Computed values

Cu(hfac) adsorbed on Al/Cu-terminated θ-CuAl2(101), hfac: hexafluoroacetylacetonate by rev-vdW-DF2 → shortest bond from adsorbate Cu to surface Al 2.45 Å, shortest bond from adsorbate Cu to surface Cu 2.50 Å, shortest bond from adsorbate O to surface Al 1.77 Å, shortest bond from adsorbate C to surface Cu 2.06 Å, Cu-O bond length within the adsorbate 2.08 Å, longest O-C bond length within the adsorbate 1.47 Å